First-principles data

2H-MoS2, Ag at an interstitial site / HSE06 / distance from the Ag atom to its nearest neighbour, S (charge +1): 2.54 Å / distance from the Ag atom to its nearest neighbour, S (charge 0): 2.53 Å
cubic CdS (F-43m), Ag replacing Cd / DD-RSH-CAM / distance from the Ag atom to its nearest neighbour, S (charge +1): 2.43 Å / displacement of the Ag atom from the lattice site (charge +1): 0.90 Å / distance from the Ag atom to its nearest neighbour, S (charge 0): 2.51 Å / displacement of the Ag atom from the lattice site (charge 0): 0.02 Å / distance from the Ag atom to its nearest neighbour, S (charge -1): 2.55 Å / displacement of the Ag atom from the lattice site (charge -1): 0.02 Å
tungstenite (WS2) (P63/mmc), Ag replacing W / DD-RSH-CAM / distance from the Ag atom to its nearest neighbour, S (charge -2): 2.53 Å / displacement of the Ag atom from the lattice site (charge -2): 0.27 Å